Computed values

Q: What does GAM give for tetragonal ordered AlAs₀.₅Sb₀.₅ (P-4m2, #115)?
A: The formation energy is 0.30 eV per atom.

Q: What does LDA give for Hf4AlC2Te (P-6m2) (remark: doubtful: it includes the strain energy of another functional's geometry)?
A: The formation energy is -0.81 eV per atom.

Q: What does WC give for rhombohedral K₃Ag₃Sb₂ (R-3m, #166) (remark: doubtful: it includes the strain energy of another functional's geometry)?
A: The formation energy is -0.31 eV per atom.

Task: estimate the MS-PBEl result for tetragonal ZrSi₂Ge (I4/mmm, #139).
Answer: formation energy -0.14 eV per atom

Q: What does optB88-vdW give for tetragonal ordered InP₀.₅Sb₀.₅ (I-42d, #122)?
A: The formation energy is -0.15 eV per atom.

Q: What does HSE give for tetragonal ReAg₈ (I4/mmm, #139)?
A: The formation energy is 0.39 eV per atom.

Task: estimate the MS-PBEl result for monoclinic Ir₃Al₅ (P2/m, #10).
Answer: formation energy -0.55 eV per atom

Task: estimate the mBEEF result for trigonal Pb₅Si₂C (P3m1, #156).
Answer: formation energy 0.61 eV per atom

Q: What does GGA-PBEsol give for rhombohedral CaLaAsSe (R3m, #160)?
A: The formation energy is -1.73 eV per atom.

Q: What does HSE give for orthorhombic AgGa₂Al₅ (Fmmm, #69)?
A: The formation energy is 0.05 eV per atom.

Q: What does MACE-MPA-0 (machine-learned potential) give for VIr5 (Cmmm)?
A: The formation energy is -0.31 eV per atom.

Q: What does GGA-PBEsol give for SbGaSO6 (P312)?
A: The formation energy is -1.23 eV per atom.